First-principles data

Task: estimate the HSE06 with spin-orbit coupling where it matters, averaged at 300 K, over all directions result for Li₃VO₄ (Pmn2₁) (carriers: both).
Answer: HSE06 mean hole effective mass m_h* 4.57 m_e

Q: What does HSE06 with spin-orbit coupling where it matters, averaged at 300 K, over all directions give for ZnAlAsSe (R3m)?
A: The HSE06 mean hole effective mass m_h* is 0.50 m_e.

Q: What does HSE06 with spin-orbit coupling where it matters, averaged at 300 K give for Pb2HfZrO6 (Cm)?
A: The HSE06 mean hole effective mass m_h* is 0.63 m_e.

Task: estimate the HSE06 with spin-orbit coupling where it matters, averaged at 300 K, over all directions result for Ag₂HgSnSe₂S₂ (C2) (carriers: holes).
Answer: HSE06 mean hole effective mass m_h* 0.87 m_e

Task: estimate the HSE06 with spin-orbit coupling where it matters, averaged at 300 K, over all directions result for Zn5Te4S (P3m1).
Answer: HSE06 mean hole effective mass m_h* 0.34 m_e

Task: estimate the HSE06 with spin-orbit coupling where it matters, averaged at 300 K, over all directions result for MgAuInSe₃ (Cm).
Answer: HSE06 mean hole effective mass m_h* 0.62 m_e

Q: What does HSE06 with spin-orbit coupling where it matters, averaged at 300 K, over all directions give for AgOF (P-1) (remark: without spin-orbit coupling)?
A: The HSE06 mean hole effective mass m_h* is 1.31 m_e.

Q: What does HSE06 with spin-orbit coupling where it matters, averaged at 300 K, over all directions give for BeGeP2 (I-42d) (carriers: holes)?
A: The HSE06 mean hole effective mass m_h* is 0.44 m_e.

Q: What does HSE06 with spin-orbit coupling where it matters, averaged at 300 K, over all directions give for Li₂CdTiO₄ (I4̄2m)?
A: The HSE06 mean hole effective mass m_h* is 2.32 m_e.

Task: estimate the HSE06 with spin-orbit coupling where it matters, averaged at 300 K, over all directions result for In₄AsP₃ (Amm2).
Answer: HSE06 mean hole effective mass m_h* 0.47 m_e

Task: estimate the HSE06 with spin-orbit coupling where it matters, averaged at 300 K, over all directions result for RhAsS (P2₁3).
Answer: HSE06 mean hole effective mass m_h* 0.386 m_e

Task: estimate the HSE06 with spin-orbit coupling where it matters, averaged at 300 K result for Sr₂PrInTe₅ (Cmc2₁) (carriers: both) (remark: without spin-orbit coupling).
Answer: HSE06 mean hole effective mass m_h* 1.11 m_e